SrPtIn(001) slab [P213], 10.5 Å thick layer
functional: vdW-DF3-opt1
average DOS within approximately ±0.2 eV of the Fermi level: 0.496 states/eV per atom

UHg2(10-10) slab [P6/mmm], 13.2 Å thick layer
functional: DFT-HSE06
average DOS within approximately ±0.2 eV of the Fermi level: 0.455 states/eV per atom
spin polarization near EF: 1.08 %
largest on-site spin moment: 2.818 μB

LaPt2Ge [Cmcm]
functional: r²SCAN+rVV10
average DOS within approximately ±0.2 eV of the Fermi level: 0.644 states/eV per atom

Mg3Ga2Al, (010) film, film thickness ca. 7 Å, Miller indices {001} in the underlying tetragonal lattice, Cd substitution at the outermost Mg positions
functional: PBEsol+D3(BJ)
average DOS within approximately ±0.2 eV of the Fermi level: 0.452 states/eV per atom